Calculated properties

1. Ta₂YLi₂O₇(103) slab (I4/mmm): DFT (r2SCAN) work function 2.67 eV
2. TaZr₂C(101̄4) slab (R3̄m): DFT (r2SCAN) work function 3.49 eV
3. Sn₃Hf₅(101̄1) slab (P6₃/mcm): r2SCAN+rVV10 work function 3.81 eV
4. BaRhCd (C2/m), (201) surface: DFT (r2SCAN) work function 3.14 eV